| Crystal | System | Theory | Remark | Result |
|---|---|---|---|---|
| slab model of the monoclinic HfO2 (001) surface (P21/c, free-standing, 6 cation layers) | 2×1, no adsorbates, 2 In_Hf + 1 V_O / 53 Å², dopants mid-film | PBEsol on r²SCAN+rVV10 geometries | not checked against measurements | dopant solution energy per In atom, bixbyite In2O3 consumed and monoclinic HfO2 released 1.001 eV per In; absolute change on doping in the vacuum-level difference between the two faces 0.47 eV |
| a free-standing (101) film of 6 cation layers cut from tetragonal (P42/nmc) ZrO2 | indexed on a 3.6 × 3.6 × 5.2 Å cell, bare, doped with 2 In for Zr and 1 O vacancy per 45 Å² cell, dopants in the middle layers | PBEsol on r²SCAN+rVV10 geometries | not checked against measurements; the doped film is only metastable; includes a rearrangement of a face | dopant solution energy per In atom, bixbyite In2O3 consumed and monoclinic ZrO2 released 0.676 eV per In; absolute change on doping in the vacuum-level difference between the two faces 0.29 eV |